Simulation summary

When perovskite-type GdScO₃ (P21/m phase, (001) film, biaxial strain of -1%, a ≤ b in pseudocubic notation) is calculated with r2SCAN+rVV10 (remark: not checked against measurements), the lattice parameter along the a axis is 3.910 Å, the unit-cell dimension b is 3.910 Å, the unit-cell edge length c is 3.987 Å, the volume per formula unit is 60.87 Å³, the average cation–anion–cation bond angle between linked octahedra is 141.2 deg and the max(abs(α − 90°), abs(β − 90°), abs(γ − 90°)) is 2.9 deg.
When polar orthorhombic ZrO₂ (space group 29) with cation-site Be at 3.12% and compensating O vacancies on 1.56% of the O sublattice ((111) thin film under 0% biaxial strain, one quasirandom Zr₃₁BeO₆₃ supercell) is calculated with r2SCAN+rVV10 (remark: not checked against measurements), the cell parameter a is 5.276 Å, the cell length b is 5.075 Å and the cell parameter c is 5.064 Å.
We ran r²SCAN on polar orthorhombic Hf₀.₅Zr₀.₅O₂ (space group 29) with cation-site Er at 6.25% and compensating O vacancies on 1.56% of the O sublattice ((111) thin film under 0% biaxial strain, one quasirandom Hf₁₅Zr₁₅Er₂O₆₃ supercell) (remark: not checked against measurements) and found that its cell parameter a is 5.271 Å, its cell length b is 5.068 Å and its cell parameter c is 5.111 Å.
When perovskite SrTiO3 ((001) film clamped to the lattice of SrVO3, space group I4cm, pseudocubic axes a ≤ b) is calculated with GGA-PBEsol (remark: not checked against measurements), the lattice parameter along the a axis is 3.811 Å, the unit-cell dimension b is 3.811 Å, the unit-cell edge length c is 3.986 Å, the volume per formula unit is 57.89 Å³ and the average cation–anion–cation bond angle between linked octahedra is 168.8 deg.
We ran r2SCAN+rVV10 on wurtzite ZnO with Li on 16.7% of the cation sites and In on 16.7% of the cation sites (stress-free, one quasi-random Zn32Li8In8O48 cell) (remark: not checked against measurements) and found that its cell parameter a is 3.285 Å and its cell parameter c is 5.126 Å.
We ran LDA on Mg and Ta co-doped wurtzite AlN (16.7% and 8.33% of cation sites, respectively) ((0001) thin film under -1% biaxial strain, one quasirandom Al₃₆Mg₈Ta₄N₄₈ supercell) (remark: not checked against measurements) and found that its cell parameter a is 3.132 Å and its cell parameter c is 5.027 Å.
We ran GGA-PBEsol on YPtP [P-6m2] and found that its unit-cell edge length a is 4.082 Å and its cell parameter along the c axis is 3.856 Å.
We ran LDA on wurtzite GaN with Sc on 33.3% of the cation sites ((0001) film at -3% biaxial strain, one quasi-random Ga32Sc16N48 cell) (remark: not checked against measurements) and found that its cell parameter a is 3.172 Å and its cell parameter c is 5.301 Å.